Calculated properties

| Crystal | Space group | Case | Method | Remark | Result |
|---|---|---|---|---|---|
| reaction Si3H8* → SiH3SiH2* + SiH3* on Si-terminated MnP-type RhSi(011) (axes b < a < c) precovered with 4.4 PF3 per nm² | - | A = 1.58 nm² | harmonic transition-state theory on optB88-vdW//rev-vdW-DF2 | the same calculation in rev-vdW-DF2 missed its lab check on clean surfaces' barriers; an adsorbed state may be short-lived; only an estimate, as no saddle converged | log10 k$_b$ (s⁻¹ per site, unit coverages) at 300 °C 5.7 |
| BAs | F-43m | under a constant hydrostatic tension of 2 GPa, in tension along [111], other stresses relaxed, stress and strain counted from the hydrostatic state | DFT (r2SCAN) | - | strain perpendicular to both the pulling direction and [1$\bar{1}$0] at 1% axial extension -0.1 %; strain perpendicular to both the pulling direction and [1$\bar{1}$0] at 2.5% axial extension -0.2 %; strain perpendicular to both the pulling direction and [1$\bar{1}$0] at 5% axial extension -0.3 %; strain perpendicular to both the pulling direction and [1$\bar{1}$0] at 7.5% axial extension -0.4 %; strain perpendicular to both the pulling direction and [1$\bar{1}$0] at 10% axial extension -0.5 %; strain perpendicular to both the pulling direction and [1$\bar{1}$0] at 12.5% axial extension -0.5 % |